Simulation summary

With PBEsol, we obtain for the (11-20) surface of CuZn (space group R-3m) (6.5 Å film) an E_vac − E_F of 4.04 eV.